Simulation summary

LaBiAl2O6 (P42/mcm, tetragonal); r²SCAN+rVV10 (remark: doubtful: it includes the strain energy of another functional's geometry); energy relative to the I-42m ordering: 3.484 meV/atom
Cu2HgSiTe4 (C2, monoclinic); PBE0 (remark: doubtful: it includes the strain energy of another functional's geometry); energy relative to the I-42m ordering: 16.84 meV/atom
NaAg2PS4 (P-421m, tetragonal); r²SCAN (remark: doubtful: it includes the strain energy of another functional's geometry); energy relative to the I-42m ordering: 46.38 meV/atom